Calculated properties

tetragonal SrTiO<sub>3</sub> in I4/mcm, Os<sub>Ti</sub> defect, charge -1, spin 1/2, about C4h symmetry, nucleus: Ti with 6 O at 1.85 to 2.02 Å, 3.87 Å from the atom with the most spin, mean of 2 alike
functional: PBEsol on HSE06 geometries
remark: not checked against measurements; some of the distortion may be the host's own
quadrupole coupling constant eQV_zz/h for titanium-47: -9.90 MHz